Mo3Cr2 in P4/mmm, tetragonal, under uniaxial strain of +2.4% in the [001] direction | r2SCAN meta-GGA | lattice parameter along the a axis 3.017 angstrom | unit-cell edge length c 15.53 angstrom | theoretical density 9.205 g/cm^3 | mean NN distance 2.628 angstrom | minimum first-shell coordination distance d_min of Mo 2.616 angstrom | maximum first-shell Mo–neighbour separation r_max 3.347 angstrom
Ag3AsO3 in R3c, rhombohedral, +0.75% (0001) biaxial strain | MACE-MPA-0+D3(BJ) (machine-learned potential) | elastic strain energy 0.476 meV atom⁻¹ | average in-plane stress (tensile positive) 0.700 GPa
C14H14N4O6 in P-1, triclinic, under uniaxial strain of +1.5% in the [100] direction | PET-MAD-S 1.6+D3(BJ) (machine-learned potential) | minimum optical phonon frequency ω_min at the Γ point (imaginary modes negative) 47.83 1/cm
Co6TiSi4 in P-6m2, hexagonal, at 8 GPa | r2SCAN meta-GGA | average DOS within approximately ±0.4 eV of the Fermi level 0.654 states/eV per atom
CSe2 (carbon diselenide) in P4_2/mnm, tetragonal | rVV10 (remark: without LO-TO splitting) | highest phonon wavenumber at q = 0 (without LO–TO splitting) 1228 1/cm
TaZrCN in R-3m, rhombohedral | r2SCAN meta-GGA | theoretical density 10.57 g/cm^3 | mean NN distance 2.244 angstrom | lattice parameter along the a axis 3.204 angstrom | unit-cell edge length c 31.60 angstrom | average distance from the Zr site to its 6 nearest neighbors 2.307 angstrom
W2Ru7Co in P3m1, trigonal | HSE06 hybrid DFT | calculated band gap 0.00 eV
RhNiAgTi3 in Amm2 | BEEF-vdW | V/N 15.4 A^3/atom
Co2S3 in R-3c | HSE06 hybrid DFT (remark: doubtful) | calculated lowest direct bandgap 0.841 eV
Rb2K2ZnP2 in R-3m, +3.6% uniaxial strain along [1-100], other dimensions held | HSE06 hybrid DFT | mean NN distance 2.872 angstrom | minimum first-shell coordination distance d_min of Zn 2.219 angstrom | maximum first-shell Zn–neighbour separation r_max 2.219 angstrom
ordered Zr0.5Hf0.5Ga2 in P6/mmm, hexagonal | DFT (PBEsol) | formation energy per atom -0.46 eV atom⁻¹
Ti3Ru2Ir in I4/mmm, I4/mmm order with 56% unlike pairs | rSCAN | average DOS within approximately ±0.4 eV of the Fermi level 0.899 states/eV per atom
MgZr3Ir2NiIn2 in Amm2, orthorhombic | r2SCAN meta-GGA | formation energy per atom -0.65 eV atom⁻¹
Cs2InI5 in P4/mmm, tetragonal | HSE06 hybrid DFT (remark: doubtful) | hole effective mass (harmonic mean over directions) 0.914 m_0
Co2PdGeSi2 in P4/mmm, at 12 GPa | DFT (PBEsol) | reflectance at 589 nm 50.06 % | refractive index at 589 nm 2.441 | k (589 nm) 2.777 | refractive index at 193 nm 2.748 | k (193 nm) 2.606
A15 tantalum | WC | average DOS within approximately ±0.2 eV of the Fermi level 1.056 states/eV per atom